Task: estimate the TPSS result for ordered BaS₀.₅Se₀.₅ (R3̄m, No. 166) (-2.4% uniaxial strain along [0001], other dimensions held).
Answer: calculated band gap 2.10 eV

Task: estimate the r2SCAN result for Sc₃As₂S (Immm, No. 71) (at 5 GPa).
Answer: volume 18.7 Å³ per atom